Simulation summary

We ran HSE06 hybrid DFT on a vacancy of O next to a vacancy of O in monoclinic ZrO2 (space group P21/c) (charge -1, spin 1/2, on the O site with 4 Zr at a mean 2.21 Å and the O site with 4 Zr at a mean 2.21 Å, about Ci symmetry, nucleus: Zr with 6 O at 2.05 to 2.26 Å, 3.46 Å from the atom with the most spin, mean of 2 alike) (remark: hardly checked against measurements for such a metal; much of the isotropic part may be the PAW potential's error; the isotropic part is numerically unsure by about 3 MHz; the orbital term is left out, and may be large; the isotropic part lacks core polarization) and found that its principal ⁹¹Zr hyperfine value (smallest in size) is -0.05 MHz, its principal ⁹¹Zr hyperfine value (middle in size) is 0.75 MHz and its principal ⁹¹Zr hyperfine value (largest in size) is -4.34 MHz.
When SiHCH3(a) → SiCH3(a) + H(a) on CoSi2(110)-Co/Si is calculated with harmonic transition-state theory on optB88-vdW//rev-vdW-DF2 (remark: the same calculation in rev-vdW-DF2 missed its lab check on barriers), the log10 of the forward rate constant in s⁻¹ (200 °C) is 11.9, the log10 of the forward rate constant in s⁻¹ (300 °C) is 12.1, the log10 of the forward rate constant in s⁻¹ (400 °C) is 12.3 and the log10 of the backward rate constant in s⁻¹ (300 °C, per site at unit coverages) is 9.5.
We ran LAK ΔSCF on r2SCAN geometries on a Zr atom (bonded to 6 O at 2.02 to 2.16 Å; 3.4 Å from the defect's centre; 3.0 Å into the orthorhombic Hf0.5Zr0.5O2 from the electrode's outer plane that the polarization points towards) at Cl on O's site (1.5 Å into the orthorhombic Hf0.5Zr0.5O2 from the electrode's outer plane that the polarization points towards) in a stack of metal–insulator–metal stack of o-Hf0.5Zr0.5O2 and two W(001) contacts, enriched in oxygen by 6.0 atoms per nm² (remark: atoms' shifts narrowly missed their lab check; one small model of the interface; the stack has a lower, rebuilt form; includes a wider rearrangement of the stack; without the defect, a final state screened by an electron from the metal, up to 1 eV under the poorly screened one; a final state screened by an electron from the metal, up to 1 eV under the poorly screened one) and found that its core-level Zr 3d binding-energy shift (relative to the same atom without the defect) is 0.32 eV.
We ran HSE06 on r2SCAN geometries on an H atom (of a hydroxyl; nearest O at 0.996 and 1.67 Å; its O has Ga at 1.86 Å (which has 4 O), Ga at 1.92 Å (6 O)) at interstitial H (charge +1; as a hydroxyl; nearest metals Ga at 2.3 Å, Ga at 2.4 Å, Ga at 2.6 Å, Zn at 2.7 Å and In at 2.7 Å) in amorphous In-Ga-Zn oxide (In:Ga:Zn = 2:2:1) (remark: such values missed their lab check, which had only other elements; a learned potential made the glass) and found that its quadrupole coupling C_Q of ²H is 0.197 MHz and its field-gradient asymmetry η is 0.10.
We ran LAK on YRhIn (space group P-62m) (r2SCAN structure) and found that its ballistic conductance per area (across the (0001) plane) is 0.481 ×10¹⁵ S/m², its ballistic conductance per area (across the (10-10) plane) is 0.307 ×10¹⁵ S/m², its ballistic conductance per area (across the (11-20) plane) is 0.311 ×10¹⁵ S/m² and its ballistic conductance per area (across the (10-11) plane) is 0.478 ×10¹⁵ S/m².
We ran r2SCAN meta-GGA on an O atom (bonded to 1 In, 1 Ga and 2 Zn; 3.60 Å from the defect) at an O vacancy (charge +2; the missing O was bonded to 1 Ga and 3 Zn; nearest metals Zn at 2.1 Å, Zn at 2.1 Å, Ga at 2.1 Å, Zn at 2.3 Å and Ga at 3.1 Å) in InGaZnO4 with an amorphous structure (remark: not checked against measurements; a learned potential made the glass; without the cell's charged background, about 0.2 eV higher per unit of positive charge; with the core hole its sign may differ) and found that its initial-state O 1s binding-energy shift (relative to its element's mean in the defect-free film) is 0.12 eV and its initial-state O 1s binding-energy shift (relative to the same atom without the defect) is -0.14 eV.
We ran B2GP-PLYP-D3(BJ)//ωB97X-D3(BJ) on the gas-phase dissociative electron attachment e⁻ + MoH → Mo + H⁻ (remark: not checked against measurements) and found that its thermochemical threshold energy at 0 K is 1.81 eV.
We ran HSE06 hybrid DFT on the Mg_Si–N_O center in quartz (SiO2) (space group P3221, no. 154) (charge -1, spin 1, about C1 symmetry, nucleus: O with 1 Si at 1.56 Å and 1 Mg at 1.86 Å, 2.91 Å from the atom with the most spin) and found that its isotropic ¹⁷O hyperfine coupling a is -3.61 MHz, its axial ¹⁷O hyperfine coupling b (A∥ = a + 2b) is -1.67 MHz, its quadrupole coupling eQVzz/h of ¹⁷O is -2.49 MHz, its field-gradient asymmetry η is 0.21, its net spin on the atom (in its Voronoi cell) is 0.017 electrons and its net s spin on the atom (in its PAW sphere) is 0.001 electrons.
When Al on Hf's site in a stack of monoclinic HfO2(001) between Ti3AlC(001) electrodes (5.2 Å from the electrode's outer plane at interface 1, in the monoclinic HfO2, at a site bonded to 7 O, 7.5×10¹³ per cm²) is calculated with HSE06 hybrid DFT (remark: one site in one model; run without spin), the charge state at the electrode's Fermi level is -1 e, the number of Bader electrons that the electrode gains from the defect is -0.10, the length of the Al atom's shortest bond, to O is 1.85 Å and the Bader charge of the Al atom is 2.58 e.
We ran HSE06-D3(BJ)//r2SCAN+rVV10 with a ωB97M-V cluster correction on the etch step (*Ge)2(*GeH)GeH + CF3(g) → (*Ge)2(*GeH)Ge• + CHF3(g) (CF3• taking H) on Ge(100)-(2×1), with one H on each dimer atom (1.28 nm² cell) (remark: r2SCAN+rVV10 missed its lab check on barriers; no saddle was found; semilocal DFT tends to lower or remove radicals' barriers) and found that its overall barrier (largest rise from any state to a later one, desorption included) is 0.16 eV.
We ran one-shot HSE06 on r2SCAN+rVV10 orbitals and geometries on an m-HfO2 (-101) slab in vacuum (P21/c, 16 cation layers) (bare surfaces) (remark: not checked against measurements; the k-mesh can miss a band edge) and found that its electron affinity (from the bulk band edge, mean of both faces) is 1.96 eV.
We ran scalar-relativistic MP2 on a homonuclear pair of neutral sulfur atoms in isolation (lowest-energy state found, zero impact parameter, as a function of c.m. collision energy) (remark: not checked against measurements) and found that its distance of closest approach (at 1 eV) is 1.481 Å, its distance of closest approach (at 3 eV) is 1.435 Å, its distance of closest approach (at 10 eV) is 1.326 Å, its distance of closest approach (at 30 eV) is 1.163 Å, its distance of closest approach (at 100 eV) is 0.918 Å and its distance of closest approach (at 300 eV) is 0.651 Å.
We ran r2SCAN+rVV10 on the previously bare (111) facet of bixbyite-phase In2O3 on which O atoms at an areal density of 5.1 nm⁻² have each been replaced with 2 Cl (simulation cell with a 1.78 nm² cross-section parallel to the surface) (remark: a rebuilt layer, which a real surface needn't reach) and found that its mean Bader charge (added Cl bonded to 3 In) is -0.61 e and its mean Cl-In bond length (added Cl bonded to 3 In) is 2.691 Å.
When Nb7As4 (space group C2/m, no. 12) (r2SCAN-optimized geometry with lattice parameters b < c < a) is calculated with HSE06 hybrid DFT, the product ρλ of resistivity and mean free path (constant mean free path, from the conductivity's mean over directions) is 22.7 ×10⁻¹⁶ Ω m².
We ran transition-state theory on rev-vdW-DF2//r2SCAN+rVV10 on the reaction Hf(NMe2)4 → C8H23HfN4* + H* (by C-H scission, on the surface's metal atoms; Hf(NMe2)4 = tetrakis(dimethylamido)hafnium) at a full inhibitor layer of butanethiol (bound by BuSH → C4H9S* + ½ H2; 5.6 per nm²), less one molecule per cell, on clean TiN(100) (1.78 nm² supercell, gas pressure 10 Pa) (remark: not checked against measurements; from a constrained structure, not a true saddle; its electronic state is in doubt; the reference layer relaxed to a lower form; with estimated vibrations) and found that its log10 of the rate constant of the reaction from the adsorbed state in s⁻¹ (250 °C) is -25.2.
When the reaction TiCp2* + H* → Ti(Cp)* + CpH* on Si-terminated C54-TiSi2(111) is calculated with harmonic transition-state theory on optB88-vdW//rev-vdW-DF2 (remark: the same calculation in rev-vdW-DF2 missed its lab check on barriers; the saddle is only one stage's, and another may be higher; DFT didn't follow the whole path), the log10 of the forward rate constant in s⁻¹ (200 °C, per site at unit coverages) is -3.9, the log10 of the forward rate constant in s⁻¹ (300 °C, per site at unit coverages) is -1.1, the log10 of the forward rate constant in s⁻¹ (400 °C, per site at unit coverages) is 0.9 and the log10 of the backward rate constant in s⁻¹ (300 °C, per site at unit coverages) is -4.7.
When gaseous Mo(C2H4)(CO)5⁻ (doublet, in loosely held pieces, anion of: pentacarbonyl(ethylene)molybdenum) is calculated with ωB97X-D3(BJ), the Hirshfeld charge on the Mo atom is 0.14 e and the Hirshfeld spin population on the Mo atom is 0.28.
We ran r2SCAN meta-GGA on a Zn atom (bonded to 4 O; 2.77 Å from the defect) at interstitial H (charge -1; as H on metal; nearest metals In at 1.8 Å, Zn at 2.1 Å, In at 2.6 Å, Zn at 2.8 Å and In at 3.0 Å) in a-In–Ga–Zn–O with cation ratio In:Ga:Zn = 4:1:1 (remark: not checked against measurements; a learned potential made the glass; usually not the lowest form at this charge; without the cell's charged background, about 0.2 eV higher per unit of positive charge; with the core hole its sign may differ) and found that its initial-state Zn 1s binding-energy shift (relative to its element's mean in the defect-free film) is -0.23 eV and its initial-state Zn 1s binding-energy shift (relative to the same atom without the defect) is 0.04 eV.
We ran RPBE on Re_Ag in 3C-Ag (remark: the same calculation in PBEsol missed its lab check) and found that its isotropic principal value of the elastic dipole (positive if it expands the crystal) is -2.0 eV.
We ran ωB97M-V//ωB97X-D3(BJ) on the gas-phase dissociation HMe-amd⁺ → CH3NHC(CH3)NCH2 + H⁺ (parent molecule: N,N'-dimethylacetamidine) (remark: not checked against measurements) and found that its dissociation energy at 0 K is 9.27 eV.
We ran optB88-vdW//rev-vdW-DF2 on AlFI2(a) → AlFI(a) + I(a) on IrAl(110)-Al/Ir (remark: the same calculation in rev-vdW-DF2 missed its lab check) and found that its activation barrier from the adsorbed reactant is 0.05 eV and its energy of the transition state relative to the gas-phase reactant is -3.04 eV.
When the gas-phase dissociation MoCl(NMe2)⁺ → MoCl⁺ + NMe2 is calculated with ωB97M-V//ωB97X-D3(BJ) (remark: not checked against measurements; unsure, as CCSD(T) disagrees), the dissociation energy at 0 K is 4.01 eV.
We ran PBE0-D3(BJ)//ωB97X-D3(BJ) on dissociative electron attachment to gas-phase BCl2(OSiH3) forming SiH3O⁻ and BCl2 (remark: not checked against measurements) and found that its thermochemical threshold energy at 0 K is 3.14 eV.
When Mg-doped m-HfO2 (P21/c), 3.12 cat% Mg, with 1.56% compensating O vacancies (epitaxially strained to the (111) plane of the polar phase at -1% biaxial strain, in its own lowest-energy orientation, single Hf31MgO63 SQS) is calculated with DFT-LDA (remark: not checked against measurements; the monoclinic phase is strongly distorted), the shortest edge of the pseudocubic cell is 4.992 Å, the middle edge of the pseudocubic cell is 5.107 Å and the longest edge of the pseudocubic cell is 5.301 Å.
We ran r2SCAN meta-GGA on a single N2 molecule in an interstitial position in amorphous 1:1 In-Zn oxide (charge 0, as an N2 molecule, with N bonded to Zn at 2.36 Å, and N bonded to Zn at 2.37 Å) (remark: a learned potential made the glass) and found that its N-N bond length is 1.098 Å, its highest harmonic wavenumber of the defect's atoms, with the host held is 2330 cm-1 and its mean Bader charge of that N is -0.08 e.
When a single Cu adatom at a close-packed step of Rh(100) is calculated with DFT (PBEsol) (remark: the same calculation in r2SCAN+rVV10 missed its lab check on barriers), the hopping barrier on the upper terrace is 0.696 eV, the hopping barrier along the step's foot is 0.533 eV, the barrier for descending the step by a hop, from its upper edge is 0.945 eV, the Ehrlich-Schwoebel barrier by a hop (descent saddle less terrace saddle) is 0.282 eV, the barrier for descending the step by exchange, from its upper edge is 1.456 eV and the Ehrlich-Schwoebel barrier by exchange (descent saddle less terrace saddle) is 0.793 eV.
We ran r2SCAN+rVV10 on Ni(111) + 6.4 S/nm² (adsorbed on the bare surface) (simulation cell with a 0.62 nm² cross-section parallel to the surface) (remark: its electronic state is in doubt; this method missed its lab check on level shifts) and found that its work function is 5.72 eV and its change in work function from the unmodified surface is 0.78 eV.
We ran PBE0-D3(BJ) on the gas-phase reaction GaEt3(PH3) → GaEt3 + PH3 and found that its Ga-P distance to the leaving ligand in the reactant is 2.643 Å, its total Wiberg-Mayer bond order to the leaving ligand is 0.45, its relaxed force constant of the bond that breaks is 29 N/m, its Bader charge on the leaving ligand in the reactant is 0.11 e and its electronic dissociation energy to unrelaxed fragments is 56 kJ/mol.
We ran PBEsol (partly with r2SCAN force constants) + T-matrix and Boltzmann transport on I on Si's site in diamond cubic Si (space group Fd-3m) (charge +1, no free-carrier scattering, 1e20 defects/cm³, 300 K, relaxation-time approximation) (remark: the same calculation in r2SCAN missed its lab check on dopants that give free carriers; rough, as its electronic state depends on the k-points) and found that its phonon frequency (below which 50% of the heat is carried) is 1.4 THz and its phonon mean free path (below which 50% of the heat is carried) is 470 nm.
When Cu solute substituting for W at the edge dislocation with Burgers vector 1/2⟨111⟩ in W (space group Im-3m, no. 229) (Burgers vector b = 1/2⟨111⟩, ξ = ⟨112⟩, glide on (110), linear defect density of 1 per 7.7 Å) is calculated with RPBE on PBEsol geometries (remark: the same calculation in r2SCAN missed its lab check), the binding energy to the dislocation (positive if they attract) is 1.35 eV.
We ran HSE06 ΔSCF on r2SCAN+rVV10 geometries on a surface Al atom (bonded to 5 O, and to O of the adsorbate; 2.0 Å below the adsorbate-free surface's top heavy atom) beside intact adsorbed HCHO on amorphous Al2O3 with 7.2 OH per nm² (coverage 0.90 per nm²) (remark: one small patch, and a learned potential made the glass; the surface is metastable, as it has a lower form; its calibration, in a metal, may not carry over; at best metastable, as a reacted form is lower) and found that its core-level Al 2p3/2 binding energy (from the vacuum level of the adsorbate-free surface, calibrated to one measured line) is 79.91 eV.
When oxygen vacancy (V_O) in amorphous indium gallium oxide with In:Ga = 3:1 (averaged over sites) is calculated with HISS (remark: a learned potential made the glass; not checked against measurements), the lowest single-hop barrier (charge +2, the vacancy moves) is 0.50 eV.